At the r2SCAN+rVV10 level, the reaction Hf* + 4 Cl* + 2 SMe2(g) → Hf vacancy + HfCl4(SMe2)2(g) at a top Hf atom (originally bonded to 4 O and 3 Cl) on Cl-covered monoclinic HfO2(-111), 9.2 Cl atoms/nm² (periodic surface cell, 1.31 nm² in area) (remark: not checked against measurements; includes the strain of a crowded layer; may include a rearrangement of the surface) shows an overall reaction energy per atom removed of -0.18 eV.

At the r2SCAN+rVV10 level, the etch step *ZrF4 + HCl(g) → *ZrF4-Cl + H (on 1 O), where Cl is shared with Zr (HCl splitting its H-Cl bond) on fluorinated monoclinic ZrO2(-111), with 18.0 F per nm² (at a site with one Zr that starts bonded to O at 1.97, O at 1.99, O at 2.24, F at 2.02, F at 2.07, F at 2.16 and F at 2.36 Å, 1.33 nm² cell) (remark: the saddle may be that of another motion; the surface is metastable, as it has a lower form) shows a change in the cell's outward dipole (at the transition state, from the surface before the step) of -0.07 e Å.